Within PBEsol+SOC, Co2ZnSn (Fm-3m) (+2.4% biaxial strain in the (110) plane) is found to have a density of states within about 0.2 eV of the Fermi level of 0.679 states/eV per atom, a largest spin moment on one atom of 0.256 μB and a largest orbital moment on one atom, in size of 0.011 μB.

Within HISS, TaSe2 (R-3m) (+3% biaxial strain in the (0001) plane, other dimensions held) is found to have a density of states within about 0.2 eV of the Fermi level of 0.523 states/eV per atom and a mean Fermi velocity of 5.477 10⁵ m/s.